Compound, Space group, Case, Functional, Remark, Result
Ge₇C, Pm, "phosphorus-on-germanium substitution (site 3 of 7), on 1 of 28 sublattice sites", HSE, -, energy of substitution 0.02 eV
InGa₃Al₂P₆, C2, "neutral native phosphorus interstitial, 36-atom host supercell, chemical potentials taken from the elemental phases", HSE, doubtful: it includes the strain energy of another functional's geometry, formation energy 3.32 eV
BaY₂NiO₅(100) surface, Immm, 7.5-Å-thick slab, r²SCAN, not the ground state, surface energy γ 1.30 J m-2
TaRuCo(101̄0) surface, P6₃/mmc, 7.3-Å-thick slab, GGA-PBEsol, -, surface energy γ 2.88 J m-2
Pt4Ag2Se5S, Cm, -, HSE, -, average volume per atom 20.8 A^3/atom
Zr₆NO, R3̄, "neutral zirconium vacancy, 32-atom host supercell, chemical potentials taken from the elemental phases", r²SCAN+rVV10, -, formation energy 3.65 eV
Hf₃VSe₆Te₂, Pm, "isolated sheet, 2-layer stack", r²SCAN+D3(BJ), -, calculated electronic band gap 0.00 eV
Y₂RhAl₈, P4/mmm, "zinc-on-aluminum substitution (site 3 of 3), 6.25% Zn-doped", HSE, -, average DOS within approximately ±0.4 eV of the Fermi level 0.257 states/eV per atom
ZrRu₂Si₂, I4/mmm, "neutral silicon vacancy, 25-atom host supercell, chemical potentials taken from the elemental phases", r²SCAN+D3(BJ)-ATM, doubtful: it includes the strain energy of another functional's geometry, formation energy 3.86 eV
ordered BaSe₀.₅Te₀.₅(110) surface, P4/mmm, 6.8-Å-thick slab, r²SCAN, -, surface energy γ 0.29 J m-2
La₂PdZnO₆, R3̄, "neutral lanthanum vacancy, periodic cell with 30 atoms", EV93, -, total spin moment m_s of the cell 2.987 μB; highest spin magnetic moment among all atomic sites 0.536 μB
Y4Au3Al, Pmm2, "Cd substituting for Au (site 1 of 3), 1 in 12", HISS, -, average DOS within approximately ±0.4 eV of the Fermi level 0.613 states/eV per atom